When gaseous SiI is calculated with PBE0-D3(BJ), the r(Si-I) between the central atom and the ligand is 2.445 Å, the IAO charge on the central Si is 0.08 e and the Bader partial charge on the Si centre is 0.55 e.
When iPrOH adsorbed on amorphous Si2N2O with 1.7 NH2, 3.4 OH and 3.4 NH per nm² (coverage 0.85 per nm², intact) is calculated with r2SCAN+rVV10 (remark: one small patch, and a learned potential made the glass; the surface is metastable, as it has a lower form), the net atoms-in-molecules (Bader) charge on the adsorbate is 0.03 e and the ΔE<sub>vac</sub> on adsorption is -0.23 eV.
We ran r2SCAN+rVV10//rev-vdW-DF2 on the reaction Ni(iPr-dad)2(g) + 3 AlH3(N(CH3)3)(g) → NiAl3(s) + 4 CH3CH(CH3)NCH2(g) + 3 N(CH3)3(g) + 5/2 H2(g) (iPr-dad: 1,4-diisopropyl-1,4-diazabutadiene) (remark: this method missed its lab check, putting depositions too far uphill) and found that its reaction energy (electronic) is -0.56 eV, its reaction free energy at 200 °C with each gas at 1 bar is -4.60 eV, its reaction free energy at 300 °C with each gas at 1 bar is -5.44 eV and its reaction free energy at 400 °C with each gas at 1 bar is -6.26 eV.
When RhCl adsorbed on CO-precovered Rh(111) with 4.0 CO per nm² (1.01 nm² cell) is calculated with RPBE//rev-vdW-DF2 (remark: the same calculation in rev-vdW-DF2 missed its lab check on clean surfaces), the formation energy (reference species: Rh(s), HCl(g), H<sub>2</sub>(g)) is 0.61 eV and the weakening of adsorption relative to the clean surface (positive if weaker) is 0.08 eV.
We ran DD-PBE0 on HSE06 geometries on the carbon-carbon pair (C<sub>i</sub>–C<sub>Si</sub>) in Si-I (charge -1, spin 1/2, about C2v symmetry, nucleus: Si with 4 Si at 2.35 to 2.36 Å, 9.24 Å from the atom with the most spin, mean of 4 alike) and found that its spin-up minus spin-down electron count in the atom's Voronoi cell is 0.002 electrons.
When Sr-doped monoclinic Hf<sub>0.25</sub>Zr<sub>0.75</sub>O<sub>2</sub> (P21/c) with Sr on 3.12% of cation sites and charge-compensating vacancies on 1.56% of O sites (stress-free, one quasi-random Zr24Hf7SrO63 cell) is calculated with r2SCAN+rVV10 (remark: not checked against measurements), the direction-averaged optical permittivity is 4.76.
We ran B3LYP-D4/C-PCM on the third transition state in the aqueous cleavage of the Al-O bond of Al(OH)2(H2O)-OSi(OH)3 (a cluster model of a silicate of Al) by HF (3 further explicit waters, etchant at 1 mol/L, a path on which the metal first binds the new group; at this point: Al-O breaks) and found that its Al-O bond distance (bond to the leaving group) is 2.518 Å and its imaginary frequency magnitude is 97 1/cm.
We ran r2SCAN with semicore states on an In atom (bonded to 6 O at 2.07 to 2.39 Å) in amorphous indium zinc oxide with an atomic In:Zn ratio of 1:1 (defect-free, quenched sample 4) (remark: such values missed their lab check, which had only other elements; a learned potential made the glass) and found that its quadrupole coupling constant C_Q of ¹¹⁵In is -282 MHz.
We ran DD-RSH-CAM on a substitutional hydrogen impurity at the oxygen site in HfZrO<sub>4</sub> [Cmmm] (on the 4g site with 1 Hf + 2 Zr neighbours at a mean 2.10 Å) (remark: the carriers may be the host's own; this method missed its lab check on levels) and found that its zero-phonon line for hole capture in charge state 0 is 5.63 eV, its lattice reorganization energy λ (h⁺ capture, initial q = 0) is 1.17 eV, its avg. phonon energy (h⁺ capture at q = 0) is 73 meV, its lower bound on the electron–phonon coupling strength (Huang–Rhys S) for hole capture at defect charge 0 is 15.9, its ΔE<sub>b</sub> (classical, nonradiative hole capture, q = 0) is 4.27 eV and its E<sub>em</sub> (radiative h⁺ capture, initial charge 0) is 4.46 eV.
We ran r2SCAN+rVV10 on the reaction SiH4(g) → SiH3* + H* (dissociative adsorption) at the two atoms of one dimer (bare Si and bare Si) on clean Si(001)-2×1, with one Sn atom in the nearest like top site that isn't bonded to the site (2.36 nm² cell) (remark: this method missed its lab check on barriers) and found that its activation energy from the adsorbed state is 0.24 eV, its E<sub>TS</sub> relative to separated reactants is -0.13 eV, its activation energy for the back reaction is 2.08 eV and its energetic span of the reaction path (largest rise from any state to a later one) is 0.24 eV.
We ran LAK with a full core hole on r2SCAN geometries on a hydroxyl's O at interstitial H (charge +1) in amorphous InGaZnO<sub>4</sub> with a low mass density of 4.75 g cm⁻³ (remark: such values missed their lab check; a learned potential made the glass; some sites include a lasting rearrangement of the glass) and found that its site-averaged O K-edge NEXAFS centroid for the 3 atoms with a first coordination shell of 2 In and 1 Zn (528–548 eV window, 1 eV broadening, calibrated to the experimental peak position of ZnO) is 538.81 eV, its site-averaged O K-edge NEXAFS centroid for the 6 atoms with a first coordination shell of 1 In and 2 Zn (528–548 eV window, 1 eV broadening, calibrated to the experimental peak position of ZnO) is 539.25 eV, its E<sub>onset</sub>(defect) − E<sub>onset</sub>(defect-free) for the O K edge of the same atom, averaged over 16 sites is 1.92 eV, its minimum signed shift among 16 sites of the O K-edge NEXAFS onset from that of the same atom in the defect-free cell is 0.97 eV, its highest value over 16 sites of the oxygen K-edge X-ray absorption onset shift, referenced to the same atom without the defect is 2.58 eV and its variability (1 SD) of the O K-edge absorption threshold shift across 16 sites is 0.48 eV.
When a substrate-free ZrO<sub>2</sub> film with a thickness of 5 cation layers, cut parallel to the (100) plane of the polar Pca21 crystal (polar axis c, bare) is calculated with r2SCAN+rVV10 (remark: not checked against measurements; it may have no barrier to the lower form; only metastable; the k-mesh can miss a band edge), the mean electron affinity χ of the two faces, referenced to the bulk conduction band minimum is 3.38 eV.